First-principles data

r2SCAN+rVV10 run on wurtzite Al0.67Sc0.33N co-doped with Ca (2.08% of cation sites) and Ti (2.08% of cation sites), stress-free, one quasi-random Al30Sc16TiCaN48 cell, single domain finished: clamped-ion piezoelectric coefficient e33 = -0.51 C/m², internal-relaxation part of the piezoelectric stress coefficient e33 = 3.14 C/m², clamped-ion elastic stiffness constant c33 = 355 GPa
r2SCAN+rVV10 run on wurtzite AlN co-doped with Ca (8.33% of cation sites) and Hf (8.33% of cation sites), (0001) film at +3% biaxial strain, one quasi-random Al40Ca4Hf4N48 cell, single domain finished: clamped-ion piezoelectric coefficient e33 = -0.29 C/m², internal-relaxation part of the piezoelectric stress coefficient e33 = 2.81 C/m², clamped-ion elastic stiffness constant c33 = 377 GPa
r2SCAN+rVV10 run on wurtzite AlN with Mg on 16.7% of the cation sites and Zr on 16.7% of the cation sites, stress-free, one quasi-random Al32Mg8Zr8N48 cell, single domain finished: clamped-ion piezoelectric coefficient e33 = -0.48 C/m², internal-relaxation part of the piezoelectric stress coefficient e33 = 2.84 C/m², clamped-ion elastic stiffness constant c33 = 388 GPa
r2SCAN+rVV10 run on wurtzite AlN, stress-free, single domain finished: clamped-ion piezoelectric coefficient e33 = -0.43 C/m², internal-relaxation part of the piezoelectric stress coefficient e33 = 1.94 C/m², clamped-ion elastic stiffness constant c33 = 474 GPa
r2SCAN+rVV10 run on Ga-doped polar orthorhombic Hf0.5Zr0.5O2 (Pca2₁) with Ga on 6.25% of cation sites and charge-compensating vacancies on 1.56% of O sites, (001) film at 0% biaxial strain, one quasi-random Hf15Zr15Ga2O63 cell, single domain, axis 1 the long one and 3 along the polarization as counted from fluorite finished: clamped-ion piezoelectric coefficient e33 = 0.58 C/m², internal-relaxation part of the piezoelectric stress coefficient e33 = -1.81 C/m², clamped-ion elastic stiffness constant c33 = 443 GPa
r2SCAN+rVV10 run on Be-doped polar orthorhombic HfO2 (Pca2₁) with Be on 3.12% of cation sites and charge-compensating vacancies on 1.56% of O sites, (111) film at +2% biaxial strain, one quasi-random Hf31BeO63 cell, single domain, axis 1 the long one and 3 along the polarization as counted from fluorite finished: clamped-ion piezoelectric coefficient e33 = 0.55 C/m², internal-relaxation part of the piezoelectric stress coefficient e33 = -2.29 C/m², clamped-ion elastic stiffness constant c33 = 440 GPa
r2SCAN+rVV10 run on polar Pca2₁ HfO2 with cation-site fractions of 12.5% Al and 12.5% Ta, stress-free, one quasi-random Hf24Al4Ta4O64 cell, single domain, axis 1 the long one and 3 along the polarization as counted from fluorite finished: clamped-ion piezoelectric coefficient e33 = 0.52 C/m², internal-relaxation part of the piezoelectric stress coefficient e33 = -2.71 C/m², clamped-ion elastic stiffness constant c33 = 470 GPa
r2SCAN+rVV10 run on beryllium-doped wurtzite ZnO (25% of cation sites), (0001) film at +3% biaxial strain, one quasi-random Zn36Be12O48 cell, single domain finished: clamped-ion piezoelectric coefficient e33 = -0.53 C/m², internal-relaxation part of the piezoelectric stress coefficient e33 = 2.30 C/m², clamped-ion elastic stiffness constant c33 = 310 GPa
r2SCAN+rVV10 run on Pca2₁ HfO2 with 6.25% Ce on the cation sites, (111) film at -2% biaxial strain, one quasi-random Hf30Ce2O64 cell, single domain, axis 1 the long one and 3 along the polarization as counted from fluorite finished: clamped-ion piezoelectric coefficient e33 = 0.63 C/m², internal-relaxation part of the piezoelectric stress coefficient e33 = -2.44 C/m², clamped-ion elastic stiffness constant c33 = 469 GPa
r2SCAN+rVV10 run on wurtzite Zn0.67Mg0.33O with Hf on 2.08% of the cation sites and compensating vacancies on 2.08% of the cation sites, stress-free, one quasi-random Zn30Mg16HfO48 cell, single domain finished: clamped-ion piezoelectric coefficient e33 = -0.41 C/m², internal-relaxation part of the piezoelectric stress coefficient e33 = 2.34 C/m², clamped-ion elastic stiffness constant c33 = 282 GPa
r2SCAN+rVV10 run on polar orthorhombic (Pca21) ZrO2 with Al on 12.5% of the cation sites, Ti on 6.25% of the cation sites and compensating vacancies on 3.12% of the O sites, stress-free, one quasi-random Zr26Al4Ti2O62 cell, single domain, axis 1 the long one and 3 along the polarization as counted from fluorite finished: clamped-ion piezoelectric coefficient e33 = 0.46 C/m², internal-relaxation part of the piezoelectric stress coefficient e33 = -2.31 C/m², clamped-ion elastic stiffness constant c33 = 415 GPa
r2SCAN+rVV10 run on polar Pca2₁ ZrO2 with cation-site fractions of 3.12% Sr and 3.12% Mo, stress-free, one quasi-random Zr30SrMoO64 cell, single domain, axis 1 the long one and 3 along the polarization as counted from fluorite finished: clamped-ion piezoelectric coefficient e33 = 0.65 C/m², internal-relaxation part of the piezoelectric stress coefficient e33 = -2.64 C/m², clamped-ion elastic stiffness constant c33 = 418 GPa
r2SCAN+rVV10 run on wurtzite GaN co-doped with Zn (8.33% of cation sites) and Nb (4.17% of cation sites), stress-free, one quasi-random Ga42Zn4Nb2N48 cell, single domain finished: clamped-ion piezoelectric coefficient e33 = -0.92 C/m², internal-relaxation part of the piezoelectric stress coefficient e33 = 1.79 C/m², clamped-ion elastic stiffness constant c33 = 446 GPa
r2SCAN+rVV10 run on Ca-doped polar orthorhombic HfO2 (Pca2₁) with Ca on 6.25% of cation sites and charge-compensating vacancies on 3.12% of O sites, (001) film at 0% biaxial strain, one quasi-random Hf30Ca2O62 cell, single domain, axis 1 the long one and 3 along the polarization as counted from fluorite finished: clamped-ion piezoelectric coefficient e33 = 0.53 C/m², internal-relaxation part of the piezoelectric stress coefficient e33 = -1.72 C/m², clamped-ion elastic stiffness constant c33 = 432 GPa
r2SCAN+rVV10 run on Be-doped polar orthorhombic Hf0.5Zr0.5O2 (Pca2₁) with Be on 3.12% of cation sites and charge-compensating vacancies on 1.56% of O sites, (001) film at +2% biaxial strain, one quasi-random Zr16Hf15BeO63 cell, single domain, axis 1 the long one and 3 along the polarization as counted from fluorite finished: clamped-ion piezoelectric coefficient e33 = 0.54 C/m², internal-relaxation part of the piezoelectric stress coefficient e33 = -2.45 C/m², clamped-ion elastic stiffness constant c33 = 411 GPa
r2SCAN+rVV10 run on polar orthorhombic ZrO2 (space group Pca2₁), (111) film at +3% biaxial strain, single domain, axis 1 the long one and 3 along the polarization as counted from fluorite finished: clamped-ion piezoelectric coefficient e33 = 0.62 C/m², internal-relaxation part of the piezoelectric stress coefficient e33 = -2.66 C/m², clamped-ion elastic stiffness constant c33 = 409 GPa
r2SCAN+rVV10 run on La-substituted wurtzite ZnO (cation-site fraction 8.33%) with compensating cation vacancies (cation-site fraction 4.17%), stress-free, one quasi-random Zn42La4O48 cell, single domain finished: clamped-ion piezoelectric coefficient e33 = -0.68 C/m², internal-relaxation part of the piezoelectric stress coefficient e33 = 2.02 C/m², clamped-ion elastic stiffness constant c33 = 298 GPa
r2SCAN+rVV10 run on Pca2₁ Hf0.5Zr0.5O2 with 6.25% Ge on the cation sites, (111) film at +1% biaxial strain, one quasi-random Hf15Zr15Ge2O64 cell, single domain, axis 1 the long one and 3 along the polarization as counted from fluorite finished: clamped-ion piezoelectric coefficient e33 = 0.56 C/m², internal-relaxation part of the piezoelectric stress coefficient e33 = -2.45 C/m², clamped-ion elastic stiffness constant c33 = 439 GPa
r2SCAN+rVV10 run on boron-doped wurtzite Al0.75Sc0.25N (8.33% of cation sites), (0001) film at -1% biaxial strain, one quasi-random Al32Sc12B4N48 cell, single domain finished: clamped-ion piezoelectric coefficient e33 = -0.59 C/m², internal-relaxation part of the piezoelectric stress coefficient e33 = 2.55 C/m², clamped-ion elastic stiffness constant c33 = 429 GPa
r2SCAN+rVV10 run on wurtzite AlN with Mg on 6.25% of the cation sites and compensating vacancies on 2.08% of the N sites, stress-free, one quasi-random Al45Mg3N47 cell, single domain finished: clamped-ion piezoelectric coefficient e33 = -0.36 C/m², internal-relaxation part of the piezoelectric stress coefficient e33 = 1.98 C/m², clamped-ion elastic stiffness constant c33 = 443 GPa
r2SCAN+rVV10 run on polar Pca2₁ ZrO2 with cation-site fractions of 9.38% Al and 9.38% V, stress-free, one quasi-random Zr26Al3V3O64 cell, single domain, axis 1 the long one and 3 along the polarization as counted from fluorite (remark: the polar phase is strongly distorted; functionals disagree widely) finished: clamped-ion piezoelectric coefficient e33 = 0.48 C/m², internal-relaxation part of the piezoelectric stress coefficient e33 = -1.49 C/m²
r2SCAN+rVV10 run on wurtzite AlN co-doped with Ga (12.5% of cation sites) and La (12.5% of cation sites), stress-free, one quasi-random Al36Ga6La6N48 cell, single domain finished: clamped-ion piezoelectric coefficient e33 = -0.64 C/m², internal-relaxation part of the piezoelectric stress coefficient e33 = 2.11 C/m², clamped-ion elastic stiffness constant c33 = 405 GPa
r2SCAN+rVV10 run on scandium-doped wurtzite AlN (33.3% of cation sites), (0001) film at -3% biaxial strain, one quasi-random Al32Sc16N48 cell, single domain finished: clamped-ion piezoelectric coefficient e33 = -0.72 C/m², internal-relaxation part of the piezoelectric stress coefficient e33 = 2.21 C/m², clamped-ion elastic stiffness constant c33 = 410 GPa
r2SCAN+rVV10 run on wurtzite GaN co-doped with Li (4.17% of cation sites) and Si (8.33% of cation sites), stress-free, one quasi-random Ga42Si4Li2N48 cell, single domain finished: clamped-ion piezoelectric coefficient e33 = -0.83 C/m², internal-relaxation part of the piezoelectric stress coefficient e33 = 1.64 C/m², clamped-ion elastic stiffness constant c33 = 471 GPa